When In5NP3As (space group No. 44) is calculated with r2SCAN+D3(BJ) (remark: doubtful: the gap is so narrow that the bands may be inverted), the conduction-band effective mass is 0.03 m0.

We ran r2SCAN-L on Hf2Nb5VS12 (space group P1) and found that its conduction-band effective mass is 0.75 m0.

We ran DFT (PBEsol) on Sr2Ca2Mg2P2BiSb (space group Cm) and found that its conduction-band effective mass is 0.29 m0.

We ran r2SCAN+D3(BJ)-ATM on Ba2AlIn3Se4Te4 (space group No. 6) and found that its conduction-band effective mass is 0.40 m0.

We ran DFT (r2SCAN) on BaIn2P2 (space group No. 166) and found that its conduction-band effective mass is 0.08 m0.

When YSbV2O8 (space group No. 3) is calculated with DFT (PBEsol), the conduction-band effective mass is 2.48 m0.

When Au2Ga2Te3Se (space group No. 5) is calculated with hybrid DFT (HSE06) (remark: doubtful: the gap is so narrow that the bands may be inverted), the conduction-band effective mass is 0.03 m0.

When Al3PAsSb (space group No. 8) is calculated with DFT (PBEsol), the conduction-band effective mass is 0.32 m0.